{"formula": "vacuum-separated Hf0.5Zr0.5O2 (110) slab containing 6 cation planes and constructed from the tetragonal structure (space group P42/nmc)", "case": "orientation referred to a 3.6 × 3.6 × 5.2 Å cell, alternate Hf and Zr planes, 1 replacements of 3 O by 2 N on each surface per 26 Å² cell", "xc": "HSE06 on r2SCAN+rVV10 geometries", "remark": "this method missed its lab check; it may have no barrier to the lower form; only metastable; the k-mesh can miss a band edge", "ionisation energy from the bulk band edge (face with the higher vacuum level) [eV]": 9.10, "bulk-referenced ionization potential on the side with the lower vacuum level [eV]": 7.37}